Simulation summary

[DFT-r2SCAN] GaFeNb4 (P4/mcc): 4p orbital population per Ga atom (occupied states) = 2.4, centroid of the occupied Ga 4p PDOS (E_F = 0) = -2.91 eV